1. Al1 Mo3 Ru4 (Cmmm, orthorhombic): hybrid DFT (HSE06) theoretical band gap 0.00 eV
2. In4NP2Sb (P-4m2): DFT (LDA) theoretical band gap 0.00 eV
3. Al1 As1 Hg1 Se1 Te3 (P1, triclinic): rev-vdW-DF2 theoretical band gap 0.67 eV
4. Ni4ZnSb (C2/m): hybrid DFT (HSE06) theoretical band gap 0.00 eV
5. Hf1 Mo3 Nb1 Ta1 (Cmm2, orthorhombic): hybrid DFT (HSE06) theoretical band gap 0.00 eV
6. Nb3V2 (Fmmm): HSE12 (remark: doubtful: it relaxed to a cell whose proportions differ from the given one's by over 8%) theoretical band gap 0.00 eV
7. C49 HfSi2 (Cmcm): M06-SX theoretical band gap 0.00 eV; vs experimental value: band gap 0 eV (metallic, no gap)
8. Ge1 Hf4 Ni1 (I422, tetragonal): N12-SX theoretical band gap 0.00 eV
9. Cd2PtAg (P4/mmm), on the lattice of Mg2PtAg: DFT (LDA) theoretical band gap 0.00 eV
10. Mo1 S8 Ti1 W2 (Pmm2, orthorhombic): DFT (LDA) theoretical band gap 0.00 eV
11. As2 Ba1 Ge1 O8 (C2/m, monoclinic), -1% biaxial strain in the (001) plane: rMS-RPBEl theoretical band gap 3.23 eV
12. ordered Cd0.25Zn0.75Te (P-4m2, tetragonal), +1.6% biaxial strain in the (001) plane: DFT-PBEsol theoretical band gap 0.95 eV
13. As1 Ga1, +3.6% uniaxial strain along [111], other dimensions held: DFT (LDA) (remark: doubtful: the gap is so narrow that the bands may be crossed or inverted) theoretical band gap 0.07 eV; vs experimental value: unstrained As1 Ga1 (zincblende, F-43m): band gap 1.43 eV
14. AlAs (Pa-3): M06-SX theoretical band gap 1.16 eV; vs experimental value: AlAs (zinc blende, F-43m): band gap 2.15 eV (300 K, indirect)
15. ordered Nb3Mo0.5W1.5 (Amm2, orthorhombic): HISS theoretical band gap 0.00 eV
16. HgScAu2Si2 (P-6m2), +4.5% biaxial strain in the (0001) plane: M06-SX theoretical band gap 0.00 eV
17. SrPbSeO6 (P312), on the lattice of SrPbTeO6: optB86b-vdW theoretical band gap 0.96 eV
18. As1 La1 Sc1 (P4/nmm, tetragonal), on the lattice of SrScAs: hybrid DFT (HSE06) theoretical band gap 0.00 eV
19. C1 N2 Sn1 (P6_3/mmc, hexagonal): hybrid DFT (HSE06) (remark: doubtful) theoretical band gap 0.45 eV
20. Cl6 K1 V1 (F-43m, cubic): SCAN theoretical band gap 0.99 eV
21. B2 Ti1 V1 (Amm2, orthorhombic), at 10 GPa: hybrid DFT (HSE06) theoretical band gap 0.00 eV
22. S3 Se1 V1 W1 (P3m1, trigonal): v2-sregTM theoretical band gap 0.00 eV
23. As1 N6 P1 Zn4 (Cm, monoclinic), +1% biaxial strain in the (010) plane: hybrid DFT (HSE06) theoretical band gap 3.36 eV
24. As4 O1 S3 (P1, triclinic): HSE06+D3(BJ) theoretical band gap 0.92 eV